With DFT (r2SCAN), we obtain for Sc4Cu3Ag [Im-3m] a rigidity modulus of 41 GPa and an elastic modulus of 108 GPa.

With DFT (PBEsol), we obtain for Ir3Pt5P3 [I41md, #109] a rigidity modulus of 77 GPa and an elastic modulus of 211 GPa.

With r2SCAN+rVV10, we obtain for Ta14Te7Se19 [R3, #146] a rigidity modulus of 41 GPa and an elastic modulus of 101 GPa.

With DFT (r2SCAN), we obtain for Ba2ZrO3 [Immm, #71] a rigidity modulus of 44 GPa and an elastic modulus of 113 GPa.

Calculations on CsLi4AlAs2S [Ibam, #72] with r2SCAN+rVV10 yield a rigidity modulus of 26 GPa and an elastic modulus of 60 GPa.

With r2SCAN+U, we obtain for Ca4Ce4Al4Ge3SiO24 [R3] a rigidity modulus of 108 GPa and an elastic modulus of 276 GPa.

With r2SCAN+D4, we obtain for Cd(OH)F [R3m] a rigidity modulus of 14 GPa and an elastic modulus of 38 GPa.

With DFT (r2SCAN), we obtain for LiPrCo26Ni14Al4B12 [R3m, #160] a rigidity modulus of 98 GPa and an elastic modulus of 255 GPa.

Calculations on Ni3Pt2 [P-1, #2] with DFT (r2SCAN) yield a rigidity modulus of 86 GPa and an elastic modulus of 229 GPa.

Calculations on CsRaBiTeO6 [R-3m, #166] with DFT (PBEsol) yield a rigidity modulus of 63 GPa and an elastic modulus of 160 GPa.

With r2SCAN+rVV10, we obtain for Si9Se2 [P-4m2, #115] a rigidity modulus of 32 GPa and an elastic modulus of 79 GPa.

Calculations on cubic perovskite RbUO3 with DFT (r2SCAN) yield a rigidity modulus of 75 GPa and an elastic modulus of 193 GPa.